crystal; symmetry; method; result
NaBaY(BO3)2; R-3; r²SCAN + spin-orbit coupling; "magnitude of the valence-band spin splitting 0.00 meV; valence-band spin-splitting coefficient α 0.00 eV Å; energy separation of the spin-split conduction bands 0.00 meV; k-linear conduction-band spin-splitting coefficient 0.00 eV Å"
hexagonal NaBaNiH₃; P6₃/mmc, No. 194; HSE06 hybrid DFT; "calculated lowest direct bandgap 2.40 eV; calculated E_g^SOC 2.02 eV"